PBEsol ΔSCF on r2SCAN+rVV10 geometries gives a C atom (in C3H7AlO; bonded to 3 H and C; one of 2 alike) of the adsorbed product of the step O-H* + O-AlMe(OiPr)* → (O)2Al(OiPr)* + CH4 (earlier: AlMe2(OiPr) monomer binds at O-H and loses Me as CH4) on amorphous SiO2 bearing 4.1 OH groups per square nanometer (coverage 0.69 per nm²) (remark: not checked against measurements; one small patch, and a learned potential made the glass; the surface is metastable, as it has a lower form; the product may have lower forms) a core-level C 1s binding-energy shift (relative to C bonded to 3 H and C in gaseous AlMe2(OiPr)) of 0.39 eV.

PBEsol ΔSCF on r2SCAN+rVV10 geometries predicts that a C atom (bonded to H, 2 C and Co; one of 5 alike) of intact adsorbed CoCp(CO)2 on amorphous Al2O3 with a surface fluorine density of 7.2 nm⁻² (coverage 0.90 per nm²) (remark: not checked against measurements; one small patch, and a learned potential made the glass; the surface is metastable, as it has a lower form; a bond of the surface opens) has a core-level C 1s binding-energy shift (relative to C bonded to H, 2 C and Co in gaseous CoCp(CO)2) of 0.04 eV.

PBEsol ΔSCF on r2SCAN+rVV10 geometries gives a C atom (in C5H6F3O2; bonded to H, O and 2 C) of reacted trifluoroacetylacetone (enol) (turned into C5H6F3O2 (with H from the slab, on Si)) on dimerized Si(100) (2×1) with a monolayer of H, one on each dimer atom (coverage 0.85 per nm²) (remark: not checked against measurements; other products may be lower) a core-level C 1s binding-energy shift (relative to C bonded to O and 2 C in gaseous Htfac, 1.24, 1.41 and 1.54 Å from its heavy neighbours) of -1.93 eV.

RPBE ΔSCF on r2SCAN+rVV10 geometries gives a C atom (bonded to O and 2 C, and to Ir of the surface; C-O 1.41 Å, C-C 1.44 to 1.50 Å, C-surface Ir 2.17 Å) of intact adsorbed acetylacetone (enol) on bare (111)-oriented iridium surface (coverage 0.98 per nm²) (remark: not checked against measurements) a core-level C 1s binding-energy shift (relative to C bonded to O and 2 C in gaseous Hacac, 1.31, 1.38 and 1.49 Å from its heavy neighbours, after adding the adsorbate-free surface's work function) of -1.53 eV.

RPBE ΔSCF on r2SCAN+rVV10 geometries gives a C atom (bonded to 3 H and C) of intact adsorbed BuNH2 on Ru(0001) surface with a 1/4 ML p(2×2) oxygen adlayer in hcp hollow sites (coverage 0.99 per nm²) (remark: not checked against measurements; the hole is probably overscreened in this small cell) a core-level C 1s binding-energy shift (relative to C bonded to 3 H and C in gaseous BuNH2, after adding the adsorbate-free surface's work function) of -0.74 eV.

HSE06 ΔSCF on r2SCAN+rVV10 geometries predicts that a C atom (bonded to H, C and N; one of 2 alike) of intact adsorbed 1,3-dimethylimidazol-2-ylidene on amorphous HfO2 bearing 6.7 OH groups per square nanometer (coverage 0.84 per nm²) (remark: not checked against measurements; one small patch, and a learned potential made the glass) has a core-level C 1s binding-energy shift (relative to C bonded to H, C and N in gaseous IMe) of -0.11 eV.